Q: What does LAK give for SnHfCa₂O₆ [C2/m] (remark: doubtful)?
A: The electron effective mass m* is 0.57 m_0.

Task: estimate the PBEsol result for Ga₄SnSe₇ [Pc] (+0.5% axial strain in the [001] direction).
Answer: energy relative to the unstrained structure 0.069 meV/atom and applied uniaxial stress (σ > 0 for tension) 0.234 GPa

Task: estimate the LDA (VWN) result for PtSeTe [P3m1].
Answer: N(E) within ~0.2 eV of E_F 0.337 states/eV per atom and average Fermi velocity 5.506 10⁵ m/s

Q: What does PBEsol give for ordered Ga₀.₈₇₅Al₀.₁₂₅Sb [Pmm2] ((001) plane strained biaxially by -2.4%)?
A: The unit-cell edge length a is 4.230 angstrom, the b is 8.462 angstrom, the unit cell dimension c is 12.46 angstrom, the theoretical density is 5.543 g cm⁻³, the average nearest-neighbor distance ⟨d_NN⟩ is 2.625 angstrom and the smallest first-neighbour distance of antimony is 2.622 angstrom.